First-principles data

According to PBEsol ΔSCF on r2SCAN geometries, the complex formed by F replacing O and interstitial H (F_O–H_i) in baddeleyite-type hafnia (charge -2, on the O site with 4 Hf at 2.14 to 2.25 Å, atom: F with 3 Hf at 2.09 to 2.33 Å and 6 O at 2.39 to 2.69 Å, part of the defect) (remark: such values missed their lab check, which had only other elements; less sure, as charge may have moved towards the hole) has a core-level F 1s binding-energy shift (relative to F on O's site at charge +1) of -1.92 eV.